ordered SnTe0.5SSe0.5 (Cm, #8), 2D form, 1 ML | vdW-DF-cx (remark: doubtful) | work function: 5.4 eV
ordered CoGe0.5Si0.5 (001) surface (P2_1, #4), 13.7 Å slab | PBE | work function: 4.5 eV
Cu4PtY (F-43m, #216), neutral vacancy on the Pt sublattice, periodic cell with 24 atoms | PBE+rVV10L | density of states within about 0.4 eV of the Fermi level: 0.465 states/eV per atom
GaIn6Sb (P-6m2, #187) | PBE | density of states within about 0.4 eV of the Fermi level: 0.522 states/eV per atom
Co2Fe, (0001)-oriented film, thickness ≈ 12 Å, indexed as {111} in the underlying cubic cell, Pt substituted for the outermost Co | LDA (remark: doubtful) | net moment: 1.4 μB/atom
GeSi11 (Cm, #8), neutral vacancy on the Si sublattice (site 11 of 11), periodic cell with 36 atoms | HSE06 (remark: doubtful) | net spin moment of the cell: 2 μB | largest spin moment on one atom: 0.203 μB
GaSb (I-4m2, #119), Se dopant on a Sb site, doped at 1 in 16, biaxially strained by +3% in the (001) plane | PET-OMat-S (machine-learned potential) | substitution energy: -0.3 eV
HfPtSi (010) surface (Pnma, #62), 5.9 Å slab | PBE | calculated band gap: 0.0 eV